Computed values

At the r2SCAN+D3(BJ) level, the (10-10) facet of rhodium palladium arsenide RhPdAs in P-62m (d_slab = 22.3 Å) shows a work function of 4.67 eV.
At the GGA-PBEsol level, the (11-20) facet of intermetallic CrIr2Pd in R-3m (d_slab = 6.7 Å) shows a work function of 4.66 eV.
According to r²SCAN, a (0001) thin film of intermetallic Ta2WCo9 (≈12-Å-thick layer, film plane {111} in the underlying cubic frame) has a work function of 5.05 eV.
According to HSE12s, a (001) thin film of intermetallic Mg2Pd4Sn3 (film thickness ca. 9 Å, {0001} surface in the underlying hexagonal setting, Pb substitution at the outermost Sn positions) has a work function of 4.42 eV.
At the HSEsol level, a tungsten atom occupying a tantalum lattice site in a sheet of MoS2TaTe2 (1-in-6 replacement) (remark: doubtful) shows a work function of 5.01 eV.
According to EV93, the (110) facet of intermetallic CaYAgAl in F-43m (d_slab = 7.7 Å) has a work function of 3.07 eV.
At the GGA-PBEsol level, the (001) facet of calcium manganese nitride Ca2MnN3 in P-1 (d_slab = 11.5 Å) shows a work function of 2.94 eV.
At the r2SCAN+rVV10 level, the (010) surface of HfTaNiSi2 in C2/m (3.8 Å film) shows a work function of 4.49 eV.
According to GGA-PBEsol, the (010) facet of intermetallic Ta2Nb7 in C2/m (d_slab = 9.3 Å) has a work function of 4.67 eV.
At the rev-vdW-DF2 level, the (11-20) facet of intermetallic RuIr in P-6m2 (d_slab = 5.4 Å) shows a work function of 4.91 eV.
According to GGA-PBEsol, the (110) facet of intermetallic AgCu in P4/mmm (d_slab = 8.2 Å) has a work function of 4.55 eV.
At the HISS level, the (11-20) surface of V4InC2As in P-6m2 (4.5 Å film) shows a work function of 4.55 eV.
At the r2SCAN-L level, the (110) facet of intermetallic TiVCrMn in F-43m (d_slab = 4.1 Å) shows a work function of 4.35 eV.
At the optB88-vdW level, the (11-20) facet of calcium indium germanide CaIn2Ge2 in P-3m1 (d_slab = 6.6 Å) shows a work function of 4.28 eV.
According to DFT-LDA, a two-dimensional crystal of tantalum tin platinum sulfide TaSnPtS6 in Cm (2-layer slab) has a work function of 5.59 eV.
According to HSE, the (100) facet of intermetallic ZrIr2In in I4/mmm (d_slab = 6.4 Å) has a work function of 4.18 eV.